First-principles data

Compound, Space group, Case, Theory, Remark, Result, experiment
WMo2TiSe8, P-6m2, "neutral Ti-on-Mo antisite, 36-atom cell", PBE+D3(BJ), -, mean radial displacement of the defect's first coordination shell (positive outward) 0.008 angstrom; maximum displacement of a host atom from its unrelaxed position 0.023 angstrom, -
tetragonal TaNb₂C₃(001) surface, "I4/mmm, no. 139", 13.5 Å thick layer, PBEsol, doubtful: it includes the strain energy of another functional's geometry, γ_surf 1.8 J/m², -
epsilon-Au₃In(100) surface, -, 4.7 Å thick layer, PBE, doubtful: it includes the strain energy of another functional's geometry, γ_surf 0.7 J/m², -
Zn2TeSe, P-4m2, "Cl substituting for Te, 1 in 8", PBE, -, "a 4.214 angstrom; unit cell dimension c 5.984 angstrom; ⟨dNN⟩ (dopant site, 4-fold coordination) 2.691 angstrom; ΔV/V (per-atom volumes) 0.417 %", -
2H-WTe2, P63/mmc, "sheet, 4 layers", rev-vdW-DF2, -, energy of cleavage 0.4 J/m², -
HfZr7N8, C2/m, "neutral Zr vacancy (site 4 of 4), 32-atom cell", r²SCAN, -, N(E) within ~0.4 eV of EF 0.269 states/eV per atom, -
orthorhombic Zr₂NbCN₂(010) surface, "Imm2, no. 44", 4.5 Å thick layer, optB88-vdW, -, work function Φ 3.1 eV, -
rhombohedral GaAlN₂(112̄0) surface, "R3m, no. 160", 4.7 Å thick layer, PBE, -, electron affinity (EA) 4.0 eV, -
Cu, Fm-3m, -, PBE, -, "N(E) within ~0.4 eV of EF 0.334 states/eV per atom; polarization-averaged intraband plasma energy 8.914 eV; product of resistivity and electron mean free path, averaged over directions 6.779 10⁻¹⁶ Ω m²", "plasma energy 8.4 eV (300 K, infrared Drude fit)"
hexagonal TaPbS₂, "P6̄m2, no. 187", -, PBE, doubtful, N(E) within ~0.4 eV of EF 0.308 states/eV per atom, -
orthorhombic Mo₂Re(001) surface, "Fmmm, no. 69", 6.6 Å thick layer, PBEsol, -, work function Φ 4.8 eV, -
cubic Nb₃InN₄, "Pm3̄m, no. 221", -, PET-OMAD-S (machine-learned potential), -, average volume per atom 11 Å³/atom, -